With BEEF-vdW, we obtain for the neutral Ru<sub>V</sub> defect in VRuCoPt (space group Pmmm) (vs. pure elements, 32 atoms/cell) (remark: doubtful: it includes the strain energy of another functional's geometry) an E<sub>form</sub> of 1.99 eV.
With r²SCAN+rVV10, we obtain for the neutral Rh<sub>Ir</sub> defect in Mg<sub>3</sub>Ir<sub>2</sub>RhSn<sub>3</sub> (space group P-62m) (vs. pure elements, 27 atoms/cell) (remark: doubtful: it includes the strain energy of another functional's geometry) an E<sub>form</sub> of -0.21 eV.
With vdW-DF, we obtain for the neutral V<sub>Zn</sub> defect (site 3 of 3) in Ba<sub>2</sub>Pt<sub>3</sub>PdZn<sub>4</sub> (space group P-4m2) (vs. pure elements, 30 atoms/cell) (remark: doubtful: it includes the strain energy of another functional's geometry) an E<sub>form</sub> of 0.86 eV.
Calculations on a neutral Se interstitial in NaTi5Se8 (space group C2/m) (28-atom cell, from the pure elements) with HSE06 (remark: doubtful: it includes the strain energy of another functional's geometry) yield an E<sub>form</sub> of 1.10 eV.